Computed values

Cu₂ZnSnTe₂S₂ (C2) | HSE | calculated direct gap Eg^dir: 0.92 eV | calculated band-gap energy (incl. SOC): 0.81 eV | ρ_calc: 5.40 g cm⁻³ | E_hull (compound itself excluded from the hull): 45 meV atom⁻¹
Tb₂(CN₂)NBr (Cmmm) | r²SCAN (remark: 4f levels left out) | calculated band gap Eg: 2.0 eV